How well do first-principles methods describe YRbO2 (R-3m)?

Lattice constant a
- calculated, GGA-PBEsol: 3.462 Å
- calculated, HSE06: 3.507 Å
- experiment: 3.48 Å (α-NaFeO2 type)

Lattice constant c
- calculated, HSE06: 21.93 Å
- calculated, GGA-PBEsol: 19.34 Å
- experiment: 19.5 Å (α-NaFeO2 type)